{"compound": "LaRu2SiAs", "space_group": "I4mm", "system": "at 2 GPa", "method": "r2SCAN", "volume per atom [Å3/atom]": 17.9}
{"compound": "Na2SrPbBr6", "space_group": "R3", "method": "PBEsol", "electron effective mass [m0]": 1.12}
{"compound": "Hf3Rh6Zn2Ga", "space_group": "Immm", "method": "PET-OMAD-S (machine-learned potential)", "lowest zone-center optical phonon frequency (negative if imaginary) [1/cm]": 81.62}
{"compound": "Ni2Cu2Sn", "space_group": "I4mm", "method": "HSE06", "theoretical band gap [eV]": 0.00}
{"compound": "BaZnGa3", "space_group": "I4mm", "method": "r2SCAN", "volume per atom [Å3/atom]": 22.1}
{"compound": "NaMg3ZnPAs2", "space_group": "Pmm2", "method": "PBEsol", "ΔHf [eV per atom]": -0.46}
{"compound": "Sc2PN", "space_group": "P4/mmm", "method": "LDA", "volume per atom [Å3/atom]": 14.4}
{"compound": "SrCoZn6", "space_group": "P4/mmm", "method": "vdW-DF2", "volume per atom [Å3/atom]": 20.5}